1. ligand redistribution SnHCl3(g) + BH3(g) → SnH2Cl2(g) + BH2Cl(g): ωB97M-V//ωB97X-D3(BJ) Eckart-barrier tunneling enhancement factor at the highest saddle point at 100 °C 1, Eckart-barrier tunneling enhancement factor at the highest saddle point at 200 °C 1, Eckart-barrier tunneling enhancement factor at the highest saddle point at 300 °C 1, Eckart-barrier tunneling enhancement factor at the highest saddle point at 400 °C 1
2. ligand redistribution TaH2Br3(g) + AlH3(g) → TaH3Br2(g) + AlH2Br(g): ωB97M-V//ωB97X-D3(BJ) Eckart-barrier tunneling enhancement factor at the highest saddle point at 100 °C 1, Eckart-barrier tunneling enhancement factor at the highest saddle point at 200 °C 1, Eckart-barrier tunneling enhancement factor at the highest saddle point at 300 °C 1, Eckart-barrier tunneling enhancement factor at the highest saddle point at 400 °C 1
3. ligand redistribution WBr5(g) + Al(CH3)3(g) → W(CH3)Br4(g) + Al(CH3)2Br(g): ωB97M-V//ωB97X-D3(BJ) (ωB97X-V for some structures) Eckart-barrier tunneling enhancement factor at the highest saddle point at 100 °C 1, Eckart-barrier tunneling enhancement factor at the highest saddle point at 200 °C 1, Eckart-barrier tunneling enhancement factor at the highest saddle point at 300 °C 1, Eckart-barrier tunneling enhancement factor at the highest saddle point at 400 °C 1
4. W(CH2)(CH3)5 + NH3 abstraction channel of the gas-phase W(CH3)6 + NH2 reaction: ωB97M-V//ωB97X-D3(BJ) Eckart-barrier tunneling enhancement factor at the highest saddle point at 100 °C 5.4, Eckart-barrier tunneling enhancement factor at the highest saddle point at 200 °C 2.9, Eckart-barrier tunneling enhancement factor at the highest saddle point at 300 °C 2.1, Eckart-barrier tunneling enhancement factor at the highest saddle point at 400 °C 1.7
5. ligand redistribution HfH3F(g) + SiH4(g) → HfH4(g) + SiH3F(g): ωB97M-V//ωB97X-D3(BJ) Eckart-barrier tunneling enhancement factor at the highest saddle point at 100 °C 1, Eckart-barrier tunneling enhancement factor at the highest saddle point at 200 °C 1, Eckart-barrier tunneling enhancement factor at the highest saddle point at 300 °C 1, Eckart-barrier tunneling enhancement factor at the highest saddle point at 400 °C 1
6. the gas-phase silylation Ni(tmeda)Cl2 + SiHCl3 → Ni(SiCl3)(tmeda)Cl + HCl, tmeda: tetramethylethylenediamine: ωB97M-V//ωB97X-D3(BJ) (ωB97X-V for some structures) Eckart-barrier tunneling enhancement factor at the highest saddle point at 100 °C 1, Eckart-barrier tunneling enhancement factor at the highest saddle point at 200 °C 1, Eckart-barrier tunneling enhancement factor at the highest saddle point at 300 °C 1, Eckart-barrier tunneling enhancement factor at the highest saddle point at 400 °C 1